{"formula": "vapor-phase ligand metathesis of RhF6 with AlH3 giving RhHF5 and AlH2F", "xc": "ωB97X-D3(BJ)", "remark": "a species has a lower, rearranged form", "length of the newly formed Rh–H bond in the first product [Å]": 1.55, "Mayer's bond order for the new rhodium-hydrogen bond in the first-listed product": 0.82, "Hirshfeld stockholder charge on the first product's rhodium atom [e]": 0.92}
{"formula": "an intermediate of the gas-phase insertion RhH(CO)4 + SiH2 → Rh(SiH3)(CO)4", "case": "singlet, with both the old and the new bonds", "xc": "ωB97X-D3(BJ)", "length of the Rh–H bond that is cleaved in the reaction [Å]": 1.87, "Rh–H Mayer BO (bond cleaved in the reaction)": 0.37, "rhodium–silicon distance for the bond that the reaction forms [Å]": 2.86, "Mayer bond index of the Rh-Si bond that the reaction creates": 0.44, "silicon–hydrogen distance for the bond that the reaction forms [Å]": 1.63, "Mayer bond index of the Si-H bond that the reaction creates": 0.55}
{"formula": "gaseous RhH3", "case": "name: rhodium trihydride", "xc": "ωB97X-D3(BJ)", "Rh–H distance (center to ligand) [Å]": 1.506, "angle between two Rh–H bonds [degrees]": 83}
{"formula": "gaseous RhHCl2⁺", "case": "quartet, rearranged, cation of: dichlorohydridorhodium", "xc": "ωB97X-D3(BJ)", "Rh-H internuclear distance [Å]": 3.024, "smallest Rh–Cl separation [Å]": 2.135}
{"formula": "the gas-phase ligand exchange RhF6 + BH3 → RhHF5 + BH2F", "xc": "ωB97X-D3(BJ)", "remark": "a species has a lower, rearranged form", "length of the newly formed Rh–H bond in the first product [Å]": 1.55, "Mayer's bond order for the new rhodium-hydrogen bond in the first-listed product": 0.82, "Hirshfeld stockholder charge on the first product's rhodium atom [e]": 0.92}
{"formula": "complex formed between RhH(CO)4 and CH3 prior to the gas-phase abstraction yielding Rh(CO)4 and CH4", "case": "calculated as a doublet", "xc": "ωB97X-D3(BJ)", "length of the Rh–H bond that is cleaved in the reaction [Å]": 1.58, "Rh–H Mayer BO (bond cleaved in the reaction)": 0.77, "carbon–hydrogen distance for the bond that the reaction forms [Å]": 2.72, "Mayer bond index of the C-H bond that the reaction creates": 0.00}
{"formula": "the gas-phase protolysis RhH(CO)4 + N2H4 → Rh(NH2NH)(CO)4 + H2", "xc": "ωB97X-D3(BJ)", "bond length r(Rh–H) (reactant 1, reacting bond) [Å]": 1.58, "MBO of the reacting Rh–H bond in reactant 1": 0.78, "Hirshfeld partial charge on the Rh atom of the first reactant [e]": 0.16, "length of the reacting H–N bond in the second reactant [Å]": 1.02, "Mayer bond order of the reacting H-N bond in the second reactant": 0.99}
{"formula": "insertion RhH(CO)4(g) + SiH2(g) → Rh(SiH3)(CO)4(g)", "xc": "ωB97X-D3(BJ)", "bond length r(Rh–H) (reactant 1, reacting bond) [Å]": 1.58, "MBO of the reacting Rh–H bond in reactant 1": 0.78, "Hirshfeld partial charge on the Rh atom of the first reactant [e]": 0.16}
{"formula": "gas-phase ligand exchange RhCp(CO)2 + AlH3 → RhH(CO)2 + AlH2Cp", "xc": "ωB97X-D3(BJ)", "length of the newly formed Rh–H bond in the first product [Å]": 1.52, "Mayer's bond order for the new rhodium-hydrogen bond in the first-listed product": 0.92, "Hirshfeld stockholder charge on the first product's rhodium atom [e]": 0.08, "d(Al–C) of the new bond in the second product [Å]": 2.23, "Mayer bond order (MBO) of the newly formed Al–C bond in the second product": 1.88, "net charge on Al in the second product from Hirshfeld population analysis [e]": 0.40}
{"formula": "vapor-phase ligand metathesis of Rh(CH2CHCH2)3 with SiH(CH3)3 giving RhH(CH2CHCH2)2 and Si(CH2CHCH2)(CH3)3", "xc": "ωB97X-D3(BJ)", "length of the newly formed Rh–H bond in the first product [Å]": 1.52, "Mayer's bond order for the new rhodium-hydrogen bond in the first-listed product": 0.86, "Hirshfeld stockholder charge on the first product's rhodium atom [e]": 0.29, "d(Si–C) of the new bond in the second product [Å]": 1.89, "Mayer bond order (MBO) of the newly formed Si–C bond in the second product": 1.03, "net charge on Si in the second product from Hirshfeld population analysis [e]": 0.39}
{"formula": "gaseous RhH(CO)2", "case": "name: dicarbonylhydridorhodium", "xc": "ωB97X-D3(BJ)", "Rh-H internuclear distance [Å]": 1.518, "Rh–C distance (center to ligand) [Å]": 1.913, "angle between two Rh–C bonds [degrees]": 159, "∠C–Rh–H [degrees]": 82}
{"formula": "the gas-phase ligand exchange RhCl(CO)2 + AlH(CH3)2 → RhH(CO)2 + Al(CH3)2Cl", "xc": "ωB97X-D3(BJ)", "length of the newly formed Rh–H bond in the first product [Å]": 1.52, "Mayer's bond order for the new rhodium-hydrogen bond in the first-listed product": 0.92, "Hirshfeld stockholder charge on the first product's rhodium atom [e]": 0.08, "d(Al–Cl) of the new bond in the second product [Å]": 2.11, "Mayer bond order (MBO) of the newly formed Al–Cl bond in the second product": 1.14, "net charge on Al in the second product from Hirshfeld population analysis [e]": 0.58}